RuIrO4 in Cmmm / PBEsol / density of states N(E) averaged over approximately EF ± 0.4 eV: 0.492 states/eV per atom